DFT results

Q: What does r²SCAN+SOC give for HgZnSSe (Pm)?
A: The electron effective mass is 0.07 electron masses.

Task: estimate the r2SCAN result for Sc2LiAgSe4 (Ima2).
Answer: electron effective mass 0.68 electron masses

Q: What does LDA give for PoGa2Se4 (I4/m)?
A: The electron effective mass is 0.23 electron masses.

Task: estimate the r2SCAN result for a sheet of HfPt3S8 (C2/m) (2 monolayers).
Answer: electron effective mass 0.31 electron masses

Task: estimate the PBEsol result for ThPbI5Br (Cc) (remark: doubtful).
Answer: electron effective mass 0.65 electron masses

Task: estimate the HSE06 result for K3NbSe2Te2 (Fmm2).
Answer: electron effective mass 0.97 electron masses

Task: estimate the r2SCAN result for TlBO3 (R-3c).
Answer: electron effective mass 0.34 electron masses

Task: estimate the rVV10 result for a sheet of Sb6S4Te5 (Cm) (1 layer).
Answer: electron effective mass 0.13 electron masses

Task: estimate the r2SCAN result for SrCaMg4O6 (C2).
Answer: electron effective mass 0.36 electron masses

Task: estimate the PBEsol result for Cs2Ti2TeSe3 (P1) (remark: doubtful: the gap is so narrow that the bands may be inverted).
Answer: electron effective mass 1.45 electron masses

Q: What does LDA give for Hf2S3Se (Pm) (remark: doubtful)?
A: The electron effective mass is 0.53 electron masses.

Experimentally, Bi2Te3 (tetradymite, R-3m) has an electron mass of 0.58 m_e (density-of-states).
Task: estimate the rVV10 result for Bi2Te3 (bismuth telluride) (Pnma) (remark: doubtful).
Answer: electron effective mass 0.10 electron masses